r2SCAN+rVV10 gives (2,4-dimethylpentadienyl)(ethylcyclopentadienyl)ruthenium adsorbed on a full inhibitor layer of acetylacetone (enol) (bound by Hacac → C5H7O2* + ½ H2; 2.7 per nm²), less one molecule per cell, on Cu (111), bare (lateral cell area: 1.48 nm²) a shortest distance from the molecule's H to the surface's Cu of 2.44 Å, a height of the precursor's Ru above the undisturbed layer's top heavy atom of 1.2 Å and a net Bader charge of the adsorbed molecule of -0.03 e.